With r2SCAN meta-GGA, we obtain for Ca3Cd2P4 (space group C2/m, No. 12) a ΔEf of -0.92 eV per atom.